{"compound": "Cs2La2(SeO3)(TeO3)I4", "space_group": "Pm", "method": "an optimally tuned hybrid (PBE-based)", "tuned share of exact exchange at short range [%]": 53.7, "spread of the Wannier function that it's tuned on [Å²]": 2.61}